Calculated properties

| Crystal | Space group | System | Functional | Remark | Result | observed |
|---|---|---|---|---|---|---|
| CdMnCr4Se8 | #216 | fixed MgMnCr4Se8 cell | r2SCAN meta-GGA | - | largest spin moment on one atom 4.377 μB | - |
| Bi2O2S | #58 | under 16 GPa pressure | mBEEF | - | volume 15.5 Å³/atom | - |
| Pt7Ag | #225 | - | DFT-LDA | doubtful | density of states within about 0.2 eV of the Fermi level 1.362 states/eV per atom | - |
| Be5Zr | #191 | - | MS2 | - | energy of formation -0.24 eV/atom | - |
| Sr2CaSnSe4 | P2/m | - | r2SCAN meta-GGA | - | density 4.649 g/cm³; mean distance to the nearest neighbour 3.044 Å; lattice constant a 7.508 Å; lattice constant b 4.343 Å; lattice constant c 7.550 Å; β of the conventional cell 109.4 ° | - |
| GaBr2I | #2 | under 6 GPa pressure | rVV10 | - | volume 27.5 Å³/atom | - |
| MgSnBi2 | #122 | - | PET-OMat-S (machine-learned potential) | - | volume 39.2 Å³/atom | - |
| Hf4N | Pm-3m | - | DFT-LDA | - | volume 17.2 Å³/atom | - |
| half-Heusler ZrRhSb | - | - | BLYP | - | volume 22.3 Å³/atom | - |
| Pb3STe2 | P-3m1 | - | LC-ωPBE | - | calculated band gap 4.26 eV | - |
| Ga3PSb2 | P3m1 | - | LAK | doubtful: it includes the strain energy of another functional's geometry | energy of formation -0.29 eV/atom | - |
| Rb2CdF2I2 | #139 | (001) in-plane biaxial strain of -0.5% | r2SCAN meta-GGA | - | energy relative to the unstrained cell 0.302 meV/atom; mean in-plane stress, positive in tension -0.341 GPa | - |
| CaPd2AsP3 | Imm2 | +1.2% biaxial strain in the (001) plane | HSE12 | - | volume 20.0 Å³/atom | - |
| Ag2Al | #189 | - | rev-vdW-DF2 | - | volume 16.5 Å³/atom | - |
| Ga4AlP3Sb2 | #160 | fixed Ga4AlAs3Sb2 cell | r2SCAN meta-GGA | without LO-TO splitting | top optical phonon 411 cm-1 | - |
| SrYAu2Zn2 | #12 | - | r2SCAN meta-GGA | - | density of states within about 0.4 eV of the Fermi level 0.608 states/eV per atom | - |
| GaWCN | #156 | - | r2SCAN meta-GGA | - | energy of formation 0.08 eV/atom | - |
| BaS2 | #71 | (010) in-plane biaxial strain of +1.2% | HSE06 hybrid DFT | - | calculated smallest direct gap 2.491 eV; energy relative to the unstrained cell 1.425 meV/atom; mean in-plane stress, positive in tension 0.682 GPa | - |
| Ba4Ge3O10 | #139 | - | DFT (PBEsol) | doubtful | hole mass (harmonic mean over directions) 1.335 m_e | - |
| HfAu4 | #87 | - | MACE-MPA-0 (machine-learned potential) | - | elastic constant C44 43.36 GPa; Poisson's ratio (Hill average) 0.397; longitudinal speed of sound in a polycrystal 3.364 km/s; transverse speed of sound in a polycrystal 1.389 km/s; elastic Debye temperature 178.0 K | - |
| MoNi5 | #65 | - | HSE06 hybrid DFT | - | volume 11.2 Å³/atom | - |
| Cs3K2AgSb2 | #166 | - | DFT-LDA | - | energy of formation -0.47 eV/atom | - |
| Ba3Ca3BiSb2H3 | R32 | - | DFT (PBEsol) | - | hole mass (harmonic mean over directions) 0.751 m_e; shear modulus (Hill average) 16.96 GPa; Young's modulus (Hill average) 43.80 GPa; highest zone-centre vibration of the computed cell 851.6 cm⁻¹; energy of mixing from BaCaBiH and BaCaSbH in the P-6m2 structure 0.523 meV/atom; Poisson's ratio (Hill average) 0.292 | - |
| Nb4GePN2 | #187 | - | PET-OMat-S (machine-learned potential) | - | volume 14.0 Å³/atom | - |
| Sr4GeTeI2 | #10 | uniaxial strain ∥ [100]: -1.5% | r2SCAN meta-GGA | - | energy relative to the unstrained cell 1.096 meV/atom; uniaxial stress, positive in tension -0.600 GPa | - |
| CaRuGa2 | #123 | - | PET-OMAD-S (machine-learned potential) | - | shear modulus (Hill average) 53.92 GPa; Young's modulus (Hill average) 134.9 GPa; elastic constant C11 155.2 GPa; elastic constant C12 59.33 GPa; elastic constant C13 67.86 GPa; elastic constant C33 115.9 GPa | - |
| Li2YScI8 | C2/m | - | rev-vdW-DF2 | doubtful: it includes the strain energy of another functional's geometry | energy of formation -1.60 eV/atom | - |
| HfZr4TaN6 | #156 | - | DFT (PBEsol) | - | volume 11.5 Å³/atom | - |
| Rb2MgCl4 | #139 | - | rSCAN | doubtful: it includes the strain energy of another functional's geometry | energy of formation -2.23 eV/atom | - |
| MgCu4Te2Se3 | #1 | - | HSE06 hybrid DFT | doubtful: it includes the strain energy of another functional's geometry | energy of formation -0.25 eV/atom | - |
| Sr4N2HCl | #166 | - | DFT (PBEsol) | without LO-TO splitting | top optical phonon 756 cm-1 | - |
| tetragonal rutile SnO2 | - | ε_biax = +3.6% in the (110) plane, all other strains zero | HISS | - | calculated band gap 3.07 eV | unstrained SnO2 (rutile, P42/mnm): band gap 3.7 eV (0 K) |